Compound & Case & Functional & Remark & Mean anion–cation relative displacement [Å] & Anion effective charge Z_eff averaged over its displacement [e] \\
\hline
polar orthorhombic (Pca21) HfO2 with Y on 6.25% of the cation sites and Ta on 6.25% of the cation sites & Hf28Y2Ta2O64 SQS (one configuration), (001) film strained biaxially by 0%, collective polarization reversal, anions crossing the cation planes, Pbcm-mediated & r2SCAN+rVV10 & - & 0.695 & -2.04 \\
ZrO2:Ce (Pca2₁, Ce on 12.5% of cation sites) & Zr28Ce4O64 SQS (one configuration), (111) film strained biaxially by -2%, collective polarization reversal, anions crossing the cation planes, Pbcm-mediated & r2SCAN+rVV10 & - & 0.727 & -2.03 \\
polar Pca2₁ ZrO2 containing Ga on 6.25% of cation sites together with compensating O-site vacancies on 1.56% of O sites & Zr30Ga2O63 SQS (one configuration), (111) film strained biaxially by -1%, collective polarization reversal, anions crossing the cation planes, Pbcm-mediated & r2SCAN+rVV10 & the polar phase is strongly distorted & 0.795 & -2.01 \\
Al,H-codoped polar orthorhombic ZrO2 (Pca2₁) with Al on 3.12% of cation sites and H on 1.56% of anion sites & zero stress, one Zr31AlO63H SQS supercell, coherent switching, oxygen moving across the cation planes, Pbcm pathway & r2SCAN+rVV10 & - & 0.721 & -2.03 \\